## LuNi$_{2}$B$_{2}$C (space group I4/mmm, no. 139), -1% biaxial strain in the (110) plane
DFT-PBE results
ε$_{⊥}$ (normal to the (110) plane): 0.655 %

## SmPd2Ga2 (space group I4/mmm, tetragonal), (110) in-plane biaxial strain of +1%
DFT (LDA) results
ε$_{⊥}$ (normal to the (110) plane): -0.907 %

## HfZrSi2O8 (space group I-4m2), -1% biaxial strain in the (110) plane
DFT-PBE results
ε$_{⊥}$ (normal to the (110) plane): 1.170 %

## chalcopyrite AgInS2 (space group I-42d), +2% biaxial strain in the (110) plane
DFT-PBEsol results
ε$_{⊥}$ (normal to the (110) plane): -2.125 %

## ZrNbN$_{2}$ (space group P4/mmm, no. 123), -2.4% biaxial strain in the (110) plane
DFT-PBE results
ε$_{⊥}$ (normal to the (110) plane): 1.107 %

## alpha-Sr$_{2}$VO$_{4}$, -0.75% biaxial strain in the (110) plane
DFT-r2SCAN results
ε$_{⊥}$ (normal to the (110) plane): 0.493 %

## rutile GeO$_{2}$ (space group P4$_{2}$/mnm, no. 136), +1.5% biaxial strain in the (110) plane
DFT-PBE results
ε$_{⊥}$ (normal to the (110) plane): -0.437 %

## NbAs (space group I41md), +1% biaxial strain in the (110) plane
DFT-PBEsol results
ε$_{⊥}$ (normal to the (110) plane): -0.396 %

## ZrAl3-type Pd$_{3}$Tl, +1.5% biaxial strain in the (110) plane
DFT-PBEsol results
ε$_{⊥}$ (normal to the (110) plane): -1.640 %

## CoNiAl$_{2}$ (space group P4/mmm, no. 123), -3.6% biaxial strain in the (110) plane
DFT-PBE results
ε$_{⊥}$ (normal to the (110) plane): 6.457 %

## AuLi$_{2}$AsTe$_{4}$ (space group P$\bar{4}$2m, no. 111), -1.6% biaxial strain in the (110) plane
DFT-PBEsol results
ε$_{⊥}$ (normal to the (110) plane): 1.988 %

## Ba2SrCaTi4O12 (space group I4/mmm), -2% biaxial strain in the (110) plane
DFT-PBEsol results
ε$_{⊥}$ (normal to the (110) plane): 1.276 %

## chalcopyrite CuInSe$_{2}$, -0.5% biaxial strain in the (110) plane
DFT-PBE results
ε$_{⊥}$ (normal to the (110) plane): 0.420 %

## VMnP (space group P4/nmm), +2% biaxial strain in the (110) plane
DFT-PBE results
ε$_{⊥}$ (normal to the (110) plane): -0.885 %

## tetragonal rutile SnO$_{2}$, +0.75% biaxial strain in the (110) plane
DFT-r2SCAN results
ε$_{⊥}$ (normal to the (110) plane): -0.284 %

## t-HfO$_{2}$, -3% biaxial strain in the (110) plane
DFT-PBE results
ε$_{⊥}$ (normal to the (110) plane): 1.170 %